r2SCAN-D4//ωB97X-D3(BJ) predicts that the gas-phase ligand exchange Rh(Me-amd)(CO)2 + AlCl3 → RhCl(CO)2 + Al(Me-amd)Cl2 (Me-amd: N,N'-dimethylacetamidinate) (remark: not checked against measurements) has a ΔH of reaction at 298 K of -17.2 kJ/mol.
r2SCAN+rVV10 gives one triplet O2 molecule in MgAl2O4 glass (at one cell's bottleneck, in a ring of 4 Al, 1 Mg and 5 O atoms, centred 1.93 Å from the nearest atom of the undisturbed glass, closest contact O to Al 2.22 Å, at the transition state) (remark: a learned potential made the glass; bonds of the glass change; the search can miss sites where the gas takes an electron or reacts; for the intact gas, which may also react with the glass; the gas is partly an ion, which semilocal DFT favours; some of the gas's spin passes to the glass; one of the path's saddles is unconfirmed, so the barrier may be too low; a lower path may be missing) a total Bader charge of the molecule of -0.57 e, a spin moment on the molecule normalized to the free-molecule value of 0.75, a bond length r of the molecule of 1.294 Å, a largest shift in position of a host atom of 1.77 Å, a strain energy E_strain of the host glass of 2.70 eV and a ΔE_strain remaining in the host after gas removal of 1.78 eV.
DD-PBE0 on HSE06 geometries predicts that an Os atom occupying a Ti lattice site (Os_Ti) in rutile titanium(IV) oxide in P42/mnm, tetragonal (charge +1, spin 3/2, about D2h symmetry, nucleus: Os with 6 O at 1.94 to 1.96 Å, part of the defect and with the most spin) (remark: transition-metal guests' couplings missed their lab check; much of the isotropic part may be the PAW potential's error; the PAW potential made test molecules' isotropic parts too large; the orbital term is left out, and may be large; the isotropic part lacks core polarization) has a ¹⁸⁹Os isotropic hyperfine coupling constant of -291 MHz.
ωB97X-D3(BJ) predicts that the TS of the ligand exchange SiH2(OCH3)2(g) + AlH3(g) → SiH3OCH3(g) + AlH2(CH3O)(g) (singlet reaction channel) has a r(Si–O) for the bond being broken of 1.90 Å, an order of the breaking silicon-oxygen bond from Mayer analysis of 0.55, a r(Al–H) for the bond being broken of 1.73 Å, an order of the breaking aluminum-hydrogen bond from Mayer analysis of 0.43, a r_Si–H (forming bond) of 1.66 Å and a Mayer bond order of the incipient Si···H bond of 0.50.
PBEsol ΔSCF on r2SCAN geometries predicts that In on Ga's site next to In on Ga's site in β-Ga2O3 in C2/m (charge 0, on the Ga site with 6 O at 1.94 to 2.07 Å, atom: O with 3 Ga at 1.85 to 1.95 Å, 3.3 Å from the defect) (remark: such values missed their lab check) has an O 1s binding energy shift with respect to the corresponding site in the pristine bulk of 0.11 eV and an O 1s binding energy minus its site-averaged value in the defect-free lattice of 0.22 eV.
RPBE//rev-vdW-DF2 gives OH adsorbed on the Ir(211) surface with 1.6 preadsorbed Cp ligands per nm² (slab cell with a surface area of 1.82 nm²) (remark: the same calculation in rev-vdW-DF2 missed its lab check on clean surfaces) a formation energy w.r.t. H2O(g) + H2(g) of -0.18 eV.
r2SCAN on HSE06 geometries predicts that a N–Zn defect pair (N_O–Zn_In) in bixbyite diindium trioxide in Ia-3, cubic (charge -1, spin 1/2, on the In site with 6 O at a mean 2.19 Å, about C1 symmetry, nucleus: Zn with 5 O at 2.01 to 2.22 Å, part of the defect, 2.63 Å from the atom with the most spin) has a Voronoi spin population of the atom of 0.017 electrons.
HSE06 gives a vacancy–H defect pair (V_Ge–H_i) in germanium (ground-state configuration in each charge state) (remark: the spin is unsure) a formation enthalpy change ΔHf of the defect (q = -1, EF = E_VBM) at -1.5% hydrostatic volumetric strain of -71 meV, a formation enthalpy change ΔHf of the defect (q = -1, EF = E_VBM) at +1.5% hydrostatic volumetric strain of 53 meV, a strain-induced change in formation energy of the defect in charge state -1 with the Fermi level at the valence band maximum, most favourable orientation, (001) biaxial strain of -2% of -305 meV, a strain-induced change in formation energy of the defect in charge state -1 with the Fermi level at the valence band maximum, most favourable orientation, (001) biaxial strain of +2% of -145 meV, a formation enthalpy change of the defect in charge state -1 with uniaxial loading along [110] to -1% strain, preferred orientation, Fermi energy at the valence-band edge of -132 meV and a formation enthalpy change of the defect in charge state -1 with uniaxial loading along [110] to +1% strain, preferred orientation, Fermi energy at the valence-band edge of -52 meV.